Simulation summary

Formula & Case & Functional & Remark & Forward barrier from the adsorbed state [eV] \\
\hline
amorphous SiO$_{2}$ carrying 2.1 O-bound trimethylsilyl groups and 2.1 OH on each square nanometer & etch step (*O)3Si(OH) + HF(g) + NH3(g) → (*O)2SiF(OH) + *OH + NH3(g) (HF breaking the Si-O back bond, with NH3 as the proton's relay), at the Si that starts bonded to O at 1.60, O at 1.61, O at 1.62 and O at 1.65 Å, whose 1.61 Å bond breaks, 1.45 nm² cell & HSE06-D3(BJ)//r2SCAN+rVV10 & r2SCAN+rVV10 missed its lab check on barriers; a lower path may exist; a proton is already shared or passed in the adsorbed state; one patch of a glass that a learned potential made; one site of one small amorphous model & 1.68 \\